Calculated properties

With r2SCAN+rVV10, we obtain for the reaction Sb(CH3)3(g) → Sb(CH3)2* + CH3* (dissociative adsorption; Sb(CH3)2 goes to the Sb atom and CH3 to the Al atom) at two bonded surface atoms (bare Al and bare Sb) on clean (110) surface of AlSb (periodic surface cell, 1.61 nm²) an interatomic distance of the newly created Sb-Sb bond in the reaction product of 2.87 Å and a new C-Al bond length in the product of 1.96 Å.